Calculated properties

When the C_{i}–Pt_{Si} complex in diamond cubic silicon (charge +1, spin 1/2, about Cs symmetry, nucleus: Si with 1 C at 1.81 Å, 3 Si at 2.34 to 2.44 Å and 1 Pt at 2.45 Å, 1.81 Å from the atom with the most spin) is calculated with PBEsol on HSE06 geometries (remark: the isotropic part lacks core polarization), the ²⁹Si a_iso is 19.3 MHz and the ²⁹Si anisotropic HFCC A_aniso (A∥ = A_iso + 2A_aniso) is -0.81 MHz.